DFT results

r2SCAN predicts that BiMnS₂Cl(0 0 1) (space group Pnma) (Mn termination above S, from the bulk band edges) has a valence band maximum below the vacuum level of 6.27 eV. r2SCAN gives ordered Cd₀.₂₅Zn₀.₇₅O(1 1 0) (space group Pmn2₁) (CdO termination above ZnO, from the bulk band edges) a valence band maximum below the vacuum level of 5.77 eV. HSE06 predicts that the (010) surface of Sr2TmSbO6 (space group P21/c) (ending in O over O and SrO, from the bulk band edges) (remark: 4f levels left out) has a valence band maximum below the vacuum level of 7.45 eV. HSE06 gives spinel Dy₂CdS₄(1 1 1) (half a layer of Dy termination above Cd, from the bulk band edges) (remark: 4f levels left out) a valence band maximum below the vacuum level of 5.29 eV. r2SCAN predicts that the (0 1 0) surface plane of TiO(SO₄) (space group C2/c) (2 O termination above 2 O and Ti, from the bulk band edges) has a valence band maximum below the vacuum level of 8.49 eV. HSE06 predicts that CaMoO₃(1 0 0) (space group P2₁/c) (CaO termination above O, from the bulk band edges) has a valence band maximum below the vacuum level of 2.72 eV. r2SCAN gives the (1-10) surface of Na2ZrGe2O7 (space group P-1) (ending in O over O and Na, from the bulk band edges) a valence band maximum below the vacuum level of 6.78 eV. r2SCAN+rVV10 predicts that Cs₂PdI₂Br₄(1 0 1) (space group I4/mmm) (Cs termination above 2 Br, from the bulk band edges) has a valence band maximum below the vacuum level of 5.24 eV. HSE06 gives Rb₂Pt(CN)₄(1 0 1) (space group Imma) (N termination above C, from the bulk band edges) a valence band maximum below the vacuum level of 6.87 eV. r2SCAN gives CaLa₂ZrO₆(101̄4) (space group R3̄) (2 O termination above LaO, from the bulk band edges) a valence band maximum below the vacuum level of 5.74 eV. r2SCAN predicts that β-NaFeO2-type ZnGeN₂(0 1 0) (N termination above ZnGe, from the bulk band edges) has a valence band maximum below the vacuum level of 6.29 eV. HSE06 predicts that the (010) surface of Sr2PO3N (space group Pnma) (ending in O over Sr2PON, from the bulk band edges) has a valence band maximum below the vacuum level of 5.62 eV. HSE06 gives In₂ZrF₆(0 0 1) (space group C2/m) (In termination above 2 F, from the bulk band edges) a valence band maximum below the vacuum level of 5.53 eV. r2SCAN+rVV10 gives Bi₄GeS₇(0001) (space group P3̄m1) (S termination above Bi, S and Bi, from the bulk band edges) a valence band maximum below the vacuum level of 6.20 eV. r2SCAN gives BaNd₂PtO₅(0 0 1) (space group P4/mbm) (half a layer of O termination above Nd₂O, from the bulk band edges) (remark: 4f levels left out) a valence band maximum below the vacuum level of 5.31 eV. r2SCAN+rVV10 gives Ag₂InAlTe₄(1 1 0) (space group I4̄) (AgAlTe₂ termination above Te, from the bulk band edges) a valence band maximum below the vacuum level of 5.35 eV. HSE06 gives dolomite-type MgSn(BO₃)₂(0001) (half a layer of Mg termination above BO₃, from the bulk band edges) a valence band maximum below the vacuum level of 6.88 eV. HSE06 predicts that monoclinic GaTe(2 0 1̄) (space group C2/m) (Te termination above Te and Te, from the bulk band edges) has a valence band maximum below the vacuum level of 5.11 eV. As measured, GaTe (C2/m) has an ionisation energy of 4.95 eV. r2SCAN predicts that the (010) surface of Ca2PdO4 (space group Pbam) (ending in O over Pd, from the bulk band edges) has a valence band maximum below the vacuum level of 6.48 eV. r2SCAN gives the (100) surface of ScFe2Si2 (space group Pbcm) (ending in Si over Fe, from the bulk band edges) a valence band maximum below the vacuum level of 5.14 eV. r2SCAN+U predicts that Cs₂Ni(NO₃)₄(0 0 1) (space group P1̄) (CsO termination above O, from the bulk band edges) has a valence band maximum below the vacuum level of 5.89 eV. HSE06 gives Zn₃Te₂Se(1 3 3̄) (space group Cc) (Zn termination above Zn₄Te₄Se₂, from the bulk band edges) a valence band maximum below the vacuum level of 5.78 eV. r2SCAN gives Ca₂(C₂O₄)Cl₂·2H₂O(0 2 1) (space group C2/m) (O₂Cl termination above C, from the bulk band edges) a valence band maximum below the vacuum level of 7.64 eV. r2SCAN predicts that GeS₂(1 1 0) (space group I4̄2d) (half a layer of Ge termination above S, from the bulk band edges) has a valence band maximum below the vacuum level of 6.68 eV.